Calculated properties

[rev-vdW-DF2] CsSnS3 in P-1, No. 2: calculated density = 3.81 g/cm³, ΔE vs. competing phases = -11 meV/atom; vs measured: density = 3.78 g/cm³ (triclinic, single crystal, calculated from X-ray cell)
[r²SCAN] Y4Pt3Ga in Pm, No. 6: calculated density = 9.32 g/cm³, ΔE vs. competing phases = 23 meV/atom, N(EF) = 0.61 per eV per atom
[r²SCAN] Ca3Bi2O in Pbam, No. 55: calculated density = 5.71 g/cm³, ΔE vs. competing phases = 119 meV/atom, cohesive energy of the solid = 3.86 eV atom⁻¹, N(EF) = 0.26 per eV per atom
[r²SCAN] TaRuP in Pnma, No. 62: calculated density = 12.42 g/cm³, ΔE vs. competing phases = -55 meV/atom, cohesive energy of the solid = 6.70 eV atom⁻¹, N(EF) = 0.20 per eV per atom
[r²SCAN] CaPbZr2O6 in P1: calculated density = 6.32 g/cm³, ΔE vs. competing phases = 40 meV/atom, cohesive energy of the solid = 6.46 eV atom⁻¹
[r²SCAN] SnGe2Si in I-42d, No. 122: calculated density = 4.92 g/cm³, ΔE vs. competing phases = 38 meV/atom, cohesive energy of the solid = 3.88 eV atom⁻¹
[r²SCAN+rVV10] CaMgBi in P4/nmm, No. 129: calculated density = 5.33 g/cm³, ΔE vs. competing phases = 167 meV/atom, cohesive energy of the solid = 2.77 eV atom⁻¹, N(EF) = 0.46 per eV per atom
[r²SCAN] Pd4Cu5Al in P-1, No. 2: calculated density = 9.80 g/cm³, ΔE vs. competing phases = 30 meV/atom, cohesive energy of the solid = 4.26 eV atom⁻¹, N(EF) = 0.26 per eV per atom
[r²SCAN+rVV10] Mg2RuGe in P63/mmc, No. 194: calculated density = 5.34 g/cm³, ΔE vs. competing phases = 46 meV/atom, cohesive energy of the solid = 3.84 eV atom⁻¹, N(EF) = 0.53 per eV per atom
[r²SCAN] CaPdCu in Imma, No. 74: calculated density = 6.57 g/cm³, cohesive energy of the solid = 3.85 eV atom⁻¹, N(EF) = 0.288 per eV per atom
[r²SCAN] orthorhombic CaTiO3 in Pnma: calculated density = 4.06 g/cm³, ΔE vs. competing phases = -32 meV/atom, cohesive energy of the solid = 6.50 eV atom⁻¹; vs measured: density = 4 g/cm³ (perovskite, approximate)
[r²SCAN] Ni15Zn4Sb in P4/mmm, No. 123: calculated density = 9.26 g/cm³, ΔE vs. competing phases = 23 meV/atom, cohesive energy of the solid = 4.02 eV atom⁻¹, N(EF) = 0.59 per eV per atom
[r²SCAN+rVV10] MgCdSeS in P3m1: calculated density = 4.05 g/cm³, ΔE vs. competing phases = 64 meV/atom, cohesive energy of the solid = 3.38 eV atom⁻¹
[r²SCAN+D4] Bi8Se3 in R-3m, No. 166: calculated density = 8.81 g/cm³, ΔE vs. competing phases = 8 meV/atom, N(EF) = 0.06 per eV per atom
[r²SCAN] VS (vanadium monosulfide) in P63/mmc, No. 194: calculated density = 4.39 g/cm³, ΔE vs. competing phases = -103 meV/atom, cohesive energy of the solid = 5.12 eV atom⁻¹; vs measured: density = 4.89 g/cm³ (hexagonal, theoretical density)
[r²SCAN+rVV10] Ca4As2S in I-42d, No. 122: calculated density = 3.35 g/cm³, ΔE vs. competing phases = 11 meV/atom, cohesive energy of the solid = 4.27 eV atom⁻¹
[r²SCAN+U] O3-NaCoO2 in R-3m: calculated density = 5.08 g/cm³, ΔE vs. competing phases = -68 meV/atom
[r²SCAN] orthorhombic lanthanum yttrium oxide in Pnma, No. 62: calculated density = 6.00 g/cm³, ΔE vs. competing phases = 16 meV/atom, cohesive energy of the solid = 7.08 eV atom⁻¹
[r²SCAN] yttrium zirconate pyrochlore: calculated density = 5.43 g/cm³, ΔE vs. competing phases = 54 meV/atom, cohesive energy of the solid = 7.36 eV atom⁻¹
[r²SCAN] AuScO2 in P63/mmc, No. 194: calculated density = 8.24 g/cm³, ΔE vs. competing phases = 17 meV/atom, cohesive energy of the solid = 5.71 eV atom⁻¹
[r²SCAN] TaMnPd6 in P4/mmm: calculated density = 12.05 g/cm³, ΔE vs. competing phases = -39 meV/atom, cohesive energy of the solid = 4.95 eV atom⁻¹, N(EF) = 0.25 per eV per atom
[r²SCAN+U] Cu2WO5 in C2/m, No. 12: calculated density = 6.02 g/cm³, ΔE vs. competing phases = 66 meV/atom
[r²SCAN] B6As in R-3m: calculated density = 3.60 g/cm³, ΔE vs. competing phases = -180 meV/atom, cohesive energy of the solid = 5.93 eV atom⁻¹; vs measured: density = 3.583 g/cm³ (boron carbide type, rhombohedral, 300 K, X-ray)
[r²SCAN] Sc5Se4S in R-3m: calculated density = 4.80 g/cm³, ΔE vs. competing phases = 45 meV/atom, cohesive energy of the solid = 5.18 eV atom⁻¹, N(EF) = 0.63 per eV per atom